Calculations on the reaction Mo((CH3)3CN)2(N(CH3)2)2(NH)* → Mo((CH3)3CN)2(N(CH3)2)(NH)* + N(CH3)2* on Mo/N-terminated β-Mo2N(001) with rev-vdW-DF2 yield a r(Mo···N) of the scissile bond in the transition structure of 3.52 angstrom, a ν_imag of the transition state (magnitude, slab frozen) of 103 cm⁻¹, a Bader charge on the adsorbate in the transition state (net) of -1.82 e and a ΔZPE‡ (forward) of -0.12 eV.

With rev-vdW-DF2, we obtain for the reaction Mo(CH3NCH2)(N(CH3)2)* → Mo(N(CH3)2)* + CH3NCH2* on Si-terminated Mo3Si(110) a r(Mo···N) of the scissile bond in the transition structure of 3.11 angstrom, a ν_imag of the transition state (magnitude, slab frozen) of 52 cm⁻¹, a Bader charge on the adsorbate in the transition state (net) of -0.60 e and a ΔZPE‡ (forward) of -0.08 eV.

Calculations on the reaction Mo((CH3)3CN)2(N(CH3)2)2* → Mo((CH3)3CN)2(N(CH3)2)* + N(CH3)2* on Mo(110) precovered with 9.1 NH per nm² (1.75 nm² cell) with rev-vdW-DF2 (remark: the layer rearranges into a higher form than its reference, and a lower one may exist) yield a r(Mo···N) of the scissile bond in the transition structure of 2.67 angstrom, a ν_imag of the transition state (magnitude, slab frozen) of 55 cm⁻¹, a Bader charge on the adsorbate in the transition state (net) of -1.27 e and a ΔZPE‡ (forward) of 0.12 eV.

With rev-vdW-DF2, we obtain for the reaction Mo((CH3)3CN)2(N(CH3)2)2* → Mo((CH3)3CN)2(N(CH3)2)* + N(CH3)2* on Si-terminated hexagonal MoSi2(10-11) a r(Mo···N) of the scissile bond in the transition structure of 2.84 angstrom, a ν_imag of the transition state (magnitude, slab frozen) of 58 cm⁻¹, a Bader charge on the adsorbate in the transition state (net) of -1.58 e and a ΔZPE‡ (forward) of -0.03 eV.